Calculated properties

Formula, System, Functional, Remark, Result
a-Al₂O₃ (7.2 OH/nm²), "surface O atom (bonded to 3 Al; accepting an H bond from N; 2.5 Å below the adsorbate-free surface's top heavy atom) beside reacted ZrCp(NMe2)3 (turned into C11H24N3Zr (with H from the slab, on O)), areal coverage of 0.45 per square nanometer", PBEsol ΔSCF on r2SCAN+rVV10 geometries, "its lab check passed, but had no case like this; one small patch, and a learned potential made the glass; the surface is metastable, as it has a lower form; other products may be lower", "O 1s core-level binding energy (CLBE, from the surface's pre-adsorption vacuum level, aligned to one measured peak) 535.51 eV; XPS chemical shift of O 1s from the substrate component -0.53 eV"
"AlN(0001), with three F for every four top Al atoms", "O atom (bonded to H and C, and to Al of the surface; donating an H bond to F) of intact adsorbed MeOH, coverage 1.00 per nm²", r2SCAN ΔSCF on r2SCAN+rVV10 geometries, "its lab check passed, but had no case like this; the slab has an unscreened polarization field; the slab's own field lowers the top's lines by roughly 0.55 eV against the substrate's; a bond of the surface opens", "O 1s core-level binding energy (CLBE, from the surface's pre-adsorption vacuum level, aligned to one measured peak) 540.12 eV"
α-cristobalite SiO₂(101) surface with 4.9 single silanol groups per nm², "surface O atom (bonded to H and Si, and to V of the adsorbate; level with the adsorbate-free surface's top heavy atom) beside the adsorbed product of the step O-VO(OiPr)2* + H → O-VO(OiPr)(OCMe2)* + H2 (earlier: VO(OiPr)3 binds at O-H and loses OiPr as iPrOH), areal coverage of 0.61 per square nanometer", r2SCAN ΔSCF on r2SCAN+rVV10 geometries, "its lab check passed, but had no case like this; the product may have lower forms", "O 1s core-level binding energy (CLBE, from the surface's pre-adsorption vacuum level, aligned to one measured peak) 539.08 eV; XPS chemical shift of O 1s from the substrate component 1.11 eV; O 1s CLS in the initial-state approximation, relative to the substrate peak 0.89 eV; ΔBE_final(O 1s) vs. substrate peak 0.22 eV"
hydroxylated (001) face of monoclinic-phase ZrO₂ bearing 7.5 bridging OH groups per square nanometer, "surface O atom (bonded to 2 Zr, and to Ta of the adsorbate; 0.6 Å below the adsorbate-free surface's top heavy atom; one of 2 alike) beside the adsorbed product of the step O-H* + Ta(NtBu)(NEt2)3 → O-Ta(NtBu)(NEt2)2* + HNEt2, areal coverage of 0.93 per square nanometer", HSE06 ΔSCF on r2SCAN+rVV10 geometries, "its lab check passed, but had no case like this; the product may have lower forms", "O 1s core-level binding energy (CLBE, from the surface's pre-adsorption vacuum level, aligned to one measured peak) 534.68 eV; XPS chemical shift of O 1s from the substrate component -0.37 eV"
a-HfO₂ (6.7 OH/nm²), "surface O atom (bonded to Hf, and to Si of the adsorbate; accepting an H bond from O; 1.1 Å below the adsorbate-free surface's top heavy atom) beside reacted SiMeCl3 (split into CH3Cl2Si (on O) and Cl (on Hf)), areal coverage of 0.84 per square nanometer", PBEsol ΔSCF on r2SCAN+rVV10 geometries, "its lab check passed, but had no case like this; one small patch, and a learned potential made the glass; other products may be lower", "O 1s core-level binding energy (CLBE, from the surface's pre-adsorption vacuum level, aligned to one measured peak) 536.01 eV; XPS chemical shift of O 1s from the substrate component 1.49 eV"
bare (100)-oriented silicon surface with asymmetric dimers in a primitive (2×2) pattern, "O atom (bonded to Mo, and to Si of the surface; O-Mo 1.83 Å, O-surface Si 1.74 Å) of intact adsorbed MoO2Cl2, areal coverage of 0.85 per square nanometer", r2SCAN ΔSCF on r2SCAN+rVV10 geometries, "its lab check passed, but had no case like this; at best metastable, as a reacted form is lower; less sure, as electrons probably drifted into a level that the hole pulls down", "O 1s core-level binding energy (CLBE, from the surface's pre-adsorption vacuum level, aligned to one measured peak) 536.26 eV"
"Si0.5Ge0.5(100), with OH on each dimer's Si and H on its Ge, on alternate sides of the row", "surface O atom (bonded to H and Si, and to Hf of the adsorbate; level with the adsorbate-free surface's top heavy atom) beside intact adsorbed HfCl4, coverage 0.82 per nm²", PBEsol ΔSCF on r2SCAN+rVV10 geometries, "its lab check passed, but had no case like this; one random arrangement of the alloy", "O 1s core-level binding energy (CLBE, from the surface's pre-adsorption vacuum level, aligned to one measured peak) 537.51 eV"
adsorbate-free cubic-phase TaN(100) with structural distortion, "O atom (bonded to C, and to Ta of the surface; one of 2 alike) of intact adsorbed CO2, areal coverage of 0.65 per square nanometer", PBEsol ΔSCF on r2SCAN+rVV10 geometries, "its lab check passed, but had no case like this; the thin slab distorts; the surface is metastable, as it has a lower form; the slab is probably too thin, so it may be 0.4 eV off; a bond of the surface opens", O 1s core-level binding energy relative to E_F (calibrated against one experimental peak) 531.24 eV
bare (0001)-oriented cobalt surface, "O atom (bonded to C; one of 3 alike) of intact adsorbed W(CO)6, areal coverage of 1.19 per square nanometer", RPBE ΔSCF on r2SCAN+rVV10 geometries, "its lab check passed, but had no case like this; at best metastable, as a reacted form is lower; a charge-transfer final state, so the main line may lie higher", O 1s core-level binding energy relative to E_F (calibrated against one experimental peak) 532.26 eV
"hydroxylated wurtzite ZnO(0001), with 5.6 bridging OH per nm²", "O atom (in C2H7O3Sn; bonded to C and Sn) of the adsorbed product of the step O-Sn(OMe)3* + H2O → O-Sn(OH)(OMe)2* + MeOH (earlier: Sn(OMe)4 monomer binds at O-H and loses OMe as MeOH), coverage 0.92 per nm²", HSE06 ΔSCF on r2SCAN+rVV10 geometries, "its lab check passed, but had no case like this; the slab has an unscreened polarization field; the slab's own field lowers the top's lines by roughly 0.2 eV against the substrate's; the product may have lower forms", "O 1s core-level binding energy (CLBE, from the surface's pre-adsorption vacuum level, aligned to one measured peak) 534.24 eV; XPS chemical shift of O 1s from the substrate component 1.13 eV"
hydroxylated SnO₂(110) surface of rutile carrying 4.7 terminal plus 4.7 bridging OH per nm², "O atom (in C2F3O2; bonded to C; accepting an H bond from O) of the adsorbed product of the step OH* + CF3COOH → O2CCF3* + H2O, areal coverage of 0.78 per square nanometer", HSE06 ΔSCF on r2SCAN+rVV10 geometries, "its lab check passed, but had no case like this; the product may have lower forms", "O 1s core-level binding energy (CLBE, from the surface's pre-adsorption vacuum level, aligned to one measured peak) 537.42 eV; XPS chemical shift of O 1s from the substrate component 1.38 eV"
monoclinic HfO2(010) between W(110) electrodes with 5.6 more O per nm², O atom (bonded to 1 W at 1.96 Å and 2 Hf at 2.04 to 2.36 Å; 2.4 Å from the defect's centre; 2.2 Å into the monoclinic HfO2(010) from the electrode's outer plane) at interstitial O (1.3 Å outside the electrode's outer plane) in a stack, PBEsol ΔSCF on r2SCAN geometries, atoms' shifts narrowly missed their lab check; one small model of the interface; the oxide's binding energies are probably too high, Fermi-level-referenced O 1s binding energy (calibrated with one measured line) 530.27 eV
bare (111)-oriented copper surface, "O atom (bonded to H and C, and to Cu of the surface) of intact adsorbed tBuOH, areal coverage of 1.14 per square nanometer", r2SCAN ΔSCF on r2SCAN+rVV10 geometries, "its lab check passed, but had no case like this", O 1s core-level binding energy relative to E_F (calibrated against one experimental peak) 532.69 eV
GaN(101̄0) with one NH₂ on each surface Ga atom and one H on each surface N atom, "O atom (in C2H3O2, which has no bond to the surface; bonded to C; accepting 2 H bonds from N; one of 2 alike) of reacted acetic acid (split into C2H3O2 (with no bond to the surface) and H (on N)), areal coverage of 1.01 per square nanometer", PBEsol ΔSCF on r2SCAN+rVV10 geometries, "its lab check passed, but had no case like this; other products may be lower", "O 1s core-level binding energy (CLBE, from the surface's pre-adsorption vacuum level, aligned to one measured peak) 535.01 eV"
"(0001) face of hexagonal-phase La₂O₃ after hydroxylation, with OH at an areal density of 10.0 nm⁻²", "surface O atom (bonded to 5 La; 3.3 Å below the adsorbate-free surface's top heavy atom) beside the adsorbed product of the step O-H* + AlMe3 → O-AlMe2* + CH4, areal coverage of 0.83 per square nanometer", r2SCAN ΔSCF on r2SCAN+rVV10 geometries, "its lab check passed, but had no case like this; one of several forms of this termination; the surface is metastable, as it has a lower form; the product may have lower forms; a little less sure, as it converged slowly", "O 1s core-level binding energy (CLBE, from the surface's pre-adsorption vacuum level, aligned to one measured peak) 531.63 eV"
uncovered (111) face of In₂O₃ in its bixbyite form, "surface O atom (bonded to 2 In, and to N of the adsorbate; 0.1 Å below the adsorbate-free surface's top heavy atom) beside reacted NF3 (split into NO (with O from the slab, on O) and 3 × F (on In)), areal coverage of 0.56 per square nanometer", HSE06 ΔSCF on r2SCAN+rVV10 geometries, "its lab check passed, but had no case like this; other products may be lower; less sure, as electrons probably drifted into a level that the hole pulls down", "O 1s core-level binding energy (CLBE, from the surface's pre-adsorption vacuum level, aligned to one measured peak) 537.33 eV; XPS chemical shift of O 1s from the substrate component 2.43 eV"
bare (0001)-oriented titanium surface, "O atom (in OH; bonded to H, and to 3 Ti of the surface) of reacted acetic acid (split into C2H3O (on Ti) and OH (on Ti)), areal coverage of 0.84 per square nanometer", PBEsol ΔSCF on r2SCAN+rVV10 geometries, "its lab check passed, but had no case like this; other products may be lower", O 1s core-level binding energy relative to E_F (calibrated against one experimental peak) 532.84 eV
hydroxyl-covered anatase TiO₂(001) with a terminal OH density of 4.7 × 10¹⁴ cm⁻², "O atom (bonded to Mo) of intact adsorbed MoO2Cl2, areal coverage of 0.78 per square nanometer", HSE06 ΔSCF on r2SCAN+rVV10 geometries, "its lab check passed, but had no case like this; the real surface's full reconstruction is left out", "O 1s core-level binding energy (CLBE, from the surface's pre-adsorption vacuum level, aligned to one measured peak) 537.30 eV; XPS chemical shift of O 1s from the substrate component 1.54 eV"
Mo(110)/m-HfO₂(010)/Mo(110) (+5.6 O/nm²), O atom (bonded to 4 Hf at 2.15 to 2.33 Å; 2.4 Å from the defect's centre; 4.1 Å into the monoclinic HfO2(010) from the electrode's outer plane) at H on O's site (1.8 Å into the monoclinic HfO2(010) from the electrode's outer plane) in a stack, LAK ΔSCF on r2SCAN geometries, atoms' shifts narrowly missed their lab check; one small model of the interface; the oxide's binding energies are probably too high, Fermi-level-referenced O 1s binding energy (calibrated with one measured line) 531.30 eV
clean β-Ga₂O₃(010) surface, "O atom (bonded to H and C; donating an H bond to O) of intact adsorbed HCOOH, areal coverage of 0.73 per square nanometer", PBEsol ΔSCF on r2SCAN+rVV10 geometries, "its lab check passed, but had no case like this; the surface is metastable, as it has a lower form; at best metastable, as a reacted form is lower; a bond of the surface opens", "O 1s core-level binding energy (CLBE, from the surface's pre-adsorption vacuum level, aligned to one measured peak) 537.81 eV; XPS chemical shift of O 1s from the substrate component 1.39 eV"
bare (111)-oriented iridium surface, "O atom (in Cl2MoO; bonded to Mo, and to Ir of the surface) of the adsorbed product of the step MoO2Cl2 → MoOCl2* + O*, areal coverage of 0.98 per square nanometer", RPBE ΔSCF on r2SCAN+rVV10 geometries, "its lab check passed, but had no case like this; the product may have lower forms", O 1s core-level binding energy relative to E_F (calibrated against one experimental peak) 530.35 eV
TiN(001)/m-HfO₂(010)/TiN(001) stack with 7.5 extra O atoms per nm², O atom (bonded to 3 Hf at 2.03 to 2.08 Å; 0.2 Å from the defect's centre; 4.2 Å into the monoclinic HfO2(010) from the electrode's outer plane) at an O vacancy (4.1 Å into the monoclinic HfO2(010) from the electrode's outer plane) in a stack, PBEsol ΔSCF on r2SCAN geometries, atoms' shifts narrowly missed their lab check; one small model of the interface; includes a wider rearrangement of the stack; atoms move off their sites; the defect has rebonded away from its first site; a lower structure may be missing; the oxide's binding energies are probably too high, Fermi-level-referenced O 1s binding energy (calibrated with one measured line) 530.70 eV
bare (111)-oriented aluminum surface, "O atom (bonded to C and Si; O-C 1.47 Å, O-Si 1.66 Å) of intact adsorbed Si(OEt)4, areal coverage of 0.91 per square nanometer", RPBE ΔSCF on r2SCAN+rVV10 geometries, "its lab check passed, but had no case like this; the hole is probably overscreened in this small cell", O 1s core-level binding energy relative to E_F (calibrated against one experimental peak) 533.45 eV
a-InGaZnO₄ (6.9 OH/nm²), "O atom (in C4H11O3Si; bonded to H and Si; accepting an H bond from O, donating an H bond to O) of the adsorbed product of the step O-Si(OEt)3* + H2O → O-Si(OH)(OEt)2* + EtOH (earlier: Si(OEt)4 binds at O-H and loses OEt as EtOH), areal coverage of 0.86 per square nanometer", r2SCAN ΔSCF on r2SCAN+rVV10 geometries, "its lab check passed, but had no case like this; one small patch, and a learned potential made the glass; the surface is metastable, as it has a lower form; the product may have lower forms", "O 1s core-level binding energy (CLBE, from the surface's pre-adsorption vacuum level, aligned to one measured peak) 536.35 eV; XPS chemical shift of O 1s from the substrate component 1.80 eV; O 1s CLS in the initial-state approximation, relative to the substrate peak 0.01 eV; ΔBE_final(O 1s) vs. substrate peak 1.79 eV"